Fe2Pd8Ag in C2/m
functional: MACE-MPA-0 (machine-learned potential)
modulus of rigidity (Hill average): 51.87 GPa
Young's modulus (Voigt–Reuss–Hill average): 139.2 GPa
ν_VRH: 0.342
longitudinal sound velocity vl (polycrystalline): 4.504 km s⁻¹
S-wave velocity of the polycrystalline material: 2.208 km s⁻¹
Debye temperature derived from elastic moduli: 298.1 K